Simulation summary

| formula | symmetry | system | functional | remark | result |
|---|---|---|---|---|---|
| AuMoZr2 | P4/mmm, tetragonal | [100]–[001] shear strain: +2.25% | r²SCAN | - | lowest zone-center optical phonon frequency (negative if imaginary) 103.2 cm⁻¹ |
| ZrTi3S7Se | P3m1 | - | optB88-vdW | - | E_f -1.6 eV per atom |
| BrCl5MnTl2 | I4mm, tetragonal | fixed Cs2MnCl5Br cell | HSE | - | magnetic moment 0.3 μB per atom |
| O2Ru | P4_2/mnm, tetragonal | +0.5% axial strain in the [100] direction | GFN1-xTB (tight binding) | - | strain energy 0.129 meV per atom; axial stress under uniaxial loading (tensile positive) 0.638 GPa |
| Fe2PbO4 | Fd-3m | - | GGA-PBEsol | not the ground state | volume 13 Å^3/atom |
| Mg3ZnSe4 | R-3m | at 5 GPa | GGA-PBEsol | - | lowest zone-center optical phonon frequency (negative if imaginary) 69.96 cm⁻¹; mean phonon thermal conductivity κph at a temperature of 300 K 3.158 W m-1 K-1; in-plane (⊥ c) lattice thermal conductivity at room temperature 3.063 W m-1 K-1; c-axis phonon thermal conductivity κph at room temperature 3.346 W m-1 K-1; lattice thermal conductivity (κxx + κyy + κzz)/3 at room temperature with one isotope per element 3.216 W m-1 K-1 |
| Se6Sn2Ti | C2/m, monoclinic | - | rVV10 | - | incompressibility 34 GPa |
| CaCsP | P4/nmm, tetragonal | +1% biaxial strain parallel to (001) | r²SCAN | - | calculated smallest valence-to-conduction band gap at the same k-point 2.126 eV |
| BV | I4_1/amd, tetragonal | - | SCAN+rVV10 | - | electronic density of states near the Fermi level (within about 0.2 eV) 0.320 states/eV per atom; energy relative to the Cmcm phase 9.08 meV per atom |
| InPdSb | Fmmm, orthorhombic | - | GGA-PBEsol | - | density 9.215 g cm⁻³; average nearest-neighbour interatomic distance 2.846 Å; lattice parameter a 5.715 Å; b 9.201 Å; lattice constant c 9.403 Å; mean bond length between the Pd site and its 10 nearest neighbours 2.853 Å |
| Sn2SSe | I41/amd | at 2 GPa | GGA-PBEsol | without LO-TO splitting | maximum zone-center phonon frequency (no LO-TO splitting) 176 cm⁻¹ |
| KNaOsO4 | I-4 | - | HSE | - | E_f -1.3 eV per atom |
| NaLiCdO2 | C2/m | - | GW (G0W0@r²SCAN) | - | calculated energy gap 2.6 eV |
| CaGeF4 | Amm2 | - | r²SCAN | - | incompressibility 67 GPa |
| ordered RbGa0.5Al0.5O2 | I-4, tetragonal | - | r²SCAN | - | calculated energy gap 4.3 eV |
| rutile GeO2 | P42/mnm | -2% uniaxial strain along [001] | PET-OMat-S (machine-learned potential) | - | strain energy 4.904 meV per atom; axial stress under uniaxial loading (tensile positive) -8.205 GPa |
| AsCsF6Rb2 | R3, rhombohedral | - | HSE | - | lowest zone-center optical phonon frequency (negative if imaginary) 58.29 cm⁻¹ |
| Ag3Mg2Nb | P4/mmm, tetragonal | - | r²SCAN+SOC | - | volume 18 Å^3/atom |
| Al3Ga2In2N7 | R3m, rhombohedral | - | GGA-PBEsol | - | volume 12 Å^3/atom |
| HfNiGa | I4mm | - | LDA | - | E_f -0.5 eV per atom |
| AuInNiPd | Pmmm, orthorhombic | -2% biaxial strain parallel to (001) | r²SCAN | - | calculated energy gap 0.0 eV |
| ZrNbV4 | F-43m | -1% uniaxial strain along [111] | r²SCAN | - | electronic density of states near the Fermi level (within about 0.2 eV) 1.804 states/eV per atom; strain energy -0.059 meV per atom; axial stress under uniaxial loading (tensile positive) 0.041 GPa |
| ordered Ge0.1Sn0.9 | R3m, rhombohedral | -1.5% biaxial strain parallel to (0001) | GGA-PBEsol | without LO-TO splitting | maximum zone-center phonon frequency (no LO-TO splitting) 212 cm⁻¹ |
| Cd3BeS3Te | R3m | - | r²SCAN | without LO-TO splitting | maximum zone-center phonon frequency (no LO-TO splitting) 444 cm⁻¹ |
| PtSSnTe3 | P3m1, trigonal | +1% axial strain in the [11-20] direction | r²SCAN+rVV10 | - | volume 26 Å^3/atom |
| Ga4Sr3 | Immm, orthorhombic | - | PET-OMAD-S (machine-learned potential) | without LO-TO splitting | maximum zone-center phonon frequency (no LO-TO splitting) 197 cm⁻¹ |
| MgCd3SeTe3 | Cm | - | GGA-PBEsol | doubtful | relative permittivity εr (electronic contribution, averaged over directions) 7.649; directionally averaged long-wavelength refractive index 2.766 |
| B2 RuSc | Pm-3m, cubic | - | LDA | - | incompressibility 169 GPa |
| O2SeY2 | P-3m1, trigonal | -1% axial strain in the [11-20] direction | PET-OMAD-S (machine-learned potential) | - | volume 17 Å^3/atom |
| Cd2S3Te3Zn4 | P3m1, trigonal | - | SG4 | - | isotropic shear modulus μ (Hill approximation) 18.14 GPa; modulus of elasticity (Hill average) 49.01 GPa; elastic tensor component C11 79.21 GPa; elastic tensor component C12 43.69 GPa; elastic tensor component C13 36.62 GPa; elastic tensor component C33 101.5 GPa |
| MoPdTiZr | F-43m, cubic | - | MS-PBEl | - | volume 17 Å^3/atom |
| In2Te5 | I4/m, tetragonal | - | GGA-PBEsol | doubtful | static dielectric constant 25 |